Simulation summary

Calculations on CH2CHCHCH2* → CH2CHCCH2* + H* on Rh(211) with harmonic transition-state theory on r2SCAN+rVV10//rev-vdW-DF2 (remark: the same calculation in rev-vdW-DF2 missed its lab check on barriers; the slab's lower magnetic state isn't used) yield a log10(k1/s⁻¹), forward step, T = 200 °C of 3.3, a log10(k1/s⁻¹), forward step, T = 300 °C of 4.9, a log10(k1/s⁻¹), forward step, T = 400 °C of 6.1, a log10 of the site-normalized backward rate constant in s⁻¹ at unit coverages, 300 °C of 7.9 and a log10 γ at 300 °C, γ = reaction probability per gas-surface collision of 0.0.
Calculations on a C atom (bonded to H, O and 2 C) of intact adsorbed iPrOH on bare Ru(0001) (coverage 0.99 per nm²) with r2SCAN ΔSCF on r2SCAN+rVV10 geometries yield a binding energy of the C 1s photoemission line (zero at the Fermi level, calibrated using one measured line) of 286.29 eV.
Calculations on the etch step (*Si)2SiCl2 → the surface without it + SiCl2(g) (SiCl2 leaving; once the site has reacted with 1 HCl) on Si(111) with one H bonded to every outermost Si atom (1.15 nm² cell) with r2SCAN+rVV10 yield a ΔZPE of reaction with the products at infinite separation of -0.10 eV.
With r2SCAN+rVV10//rev-vdW-DF2, we obtain for CN* on Al/Ir-terminated IrAl(110) (1.02 nm² cell) (remark: not checked against measurements; at best metastable in rev-vdW-DF2; a forced packing, past saturation) an adlayer energy of formation normalized per adsorbate, 12.7 adsorbates per nm², reference gases CH4, NH3 and H2 of 3.51 eV.
With ωB97M-V//ωB97X-D3(BJ), we obtain for SnH3I⁺ → SnH2I⁺ + H (gas phase) (remark: not checked against measurements) an energy of dissociation at 0 K of 1.54 eV.
Calculations on an O atom (bonded to 2 In and 1 Ga; 3.57 Å from the defect) at interstitial H (charge -1; as a hydroxyl; nearest metals Ga at 2.4 Å, In at 2.6 Å, In at 2.7 Å, Ga at 2.7 Å and Ga at 2.9 Å) in low-density a-InGaZnO4 model with ρ = 5.53 g·cm⁻³ with LAK on r2SCAN geometries (remark: such values missed their lab check; a learned potential made the glass; metals trap two of the electrons, and in HSE06 such forms are almost never as stable as charge +1) yield a ¹⁷O quadrupolar coupling constant C_Q of 3.11 MHz.
With ωB97M-V//ωB97X-D3(BJ), we obtain for gas-phase negative ion formation via e⁻ + SeOCl2 → SeCl2 + O⁻ (remark: not checked against measurements) a 0 K thermochemical threshold energy of 2.07 eV.
Calculations on CCCCC(a) → CCCC(a) + C(a), RhAl(110), Al/Rh termination with rev-vdW-DF2 yield a stretched C–C distance of the dissociating bond in the transition state of 2.13 angstrom, a ν_imag of the transition state (magnitude, slab frozen) of 330 cm^-1, a net adsorbate charge at the transition state from Bader analysis of -3.02 e and a zero-point energy correction to the forward activation energy of -0.05 eV.
With r2SCAN, we obtain for an O atom (bonded to 1 Ga and 3 Zn; 2.70 Å from the defect) at an O vacancy (charge 0; the missing O was bonded to 1 In, 1 Ga and 2 Zn; nearest metals Ga at 1.6 Å, Zn at 1.7 Å, In at 2.4 Å, Zn at 2.6 Å and Zn at 3.3 Å) in amorphous oxide with a metal composition of In:Ga:Zn = 1:1:4 (remark: not checked against measurements; a learned potential made the glass; with the core hole its sign may differ) an initial-state O 1s core-level shift (CLS) from the mean O binding energy in the defect-free film of 0.00 eV and a defect-induced initial-state shift in the O 1s binding energy of the same atom of -0.04 eV.
With scalar-relativistic r2SCAN, we obtain for a pair of neutral Cu and Sb atoms in vacuum (lowest electronic state found, spin-unrestricted) a Nα − Nβ at R = 1.4 Å of 2, a Nα − Nβ at R = 1.5 Å of 2, a Nα − Nβ at R = 1.6 Å of 2, a Nα − Nβ at R = 1.8 Å of 2, a Nα − Nβ at R = 2 Å of 2 and a Nα − Nβ at R = 2.2 Å of 2.
Calculations on an O atom (bonded to 2 Ga and 1 Zn; 3.65 Å from the defect) (the lower in coupling of 2 such) at interstitial H (charge -1; as H on metal; nearest metals Ga at 1.6 Å, Ga at 2.4 Å, Zn at 2.4 Å, Ga at 2.8 Å and Zn at 2.9 Å) in amorphous oxide with a metal composition of In:Ga:Zn = 1:3:2 with HSE06 on r2SCAN geometries (remark: such values missed their lab check; a learned potential made the glass; usually not the lowest form at this charge; includes a lasting rearrangement of the glass) yield a ¹⁷O quadrupolar coupling constant C_Q of 4.69 MHz.
With transition-state theory on r2SCAN+rVV10, we obtain for the reaction N (adatom) + Si (top layer) → N (top layer) + Si (adatom) (an adatom's exchange into the top layer) on clean strained Si(001)-(2×1), ε∥ = +1.5% (2.44 nm² cell) (remark: not checked against measurements; its electronic state is in doubt) a log10 of the rate constant in s⁻¹ at 400 °C of 3.9, a log10 of the rate constant in s⁻¹ at 600 °C of 6.0, a log10 of the rate constant in s⁻¹ at 800 °C of 7.3 and a log10 of the rate constant in s⁻¹ at 1000 °C of 8.2.
Calculations on the reaction CH3C(CH)NC* + O* → CH3C(C)NC* + OH* on Ni(111) with r2SCAN+rVV10//rev-vdW-DF2 (remark: the same calculation in rev-vdW-DF2 missed its lab check) yield an activation energy Ea (reference: reactants adsorbed separately) of 1.20 eV.
With RPBE//rev-vdW-DF2, we obtain for SiHOH* → OH* + SiH* on Si-terminated Mo3Si(110) an energy barrier for the surface reaction from the adsorbed initial state of 0.55 eV.
Calculations on the reaction HfCp2Me2 → Hf(C5H5)2Me* + Me* (HfCp2Me2 = bis(cyclopentadienyl)dimethylhafnium) at a full inhibitor layer of bis(dimethylamino)dimethylsilane (bound by SiMe2(NMe2)2 → SiC4H12N* + C2H6N*; 1.3 per nm²) on clean W(110) surface (1.48 nm² cell) with r2SCAN+rVV10 (remark: an unconfirmed saddle; the inhibitors move aside, over an unknown barrier) yield a QTAIM charge of the reacting W atom at the transition state of 0.09 e, a QTAIM charge of the reacting Hf atom at the transition state of 2.07 e and a QTAIM charge of the reacting C atom at the transition state of -0.53 e.
With HISS, we obtain for a missing zinc atom with 2 added H near the interface of amorphous HfO2 on amorphous InGaZn4O7 (2.2 Å into the amorphous InGaZn4O7 from interface 1) (remark: one site in one model; the defect moves or rebonds away from this site; includes a wider rearrangement of the stack; the passivant doesn't stay bonded at the defect; not checked against measurements) an E_bind(2 H) referenced to free atoms, positive for binding, q = +2 for both initial and final states of 9.16 eV, a total energy gain from adding 2 free H atoms, with the Fermi level at the top of the valence band of amorphous InGaZn4O7 of 12.19 eV and an energy required to remove 2 H as free atoms, with EF at the mid-gap of amorphous InGaZn4O7 of 9.48 eV.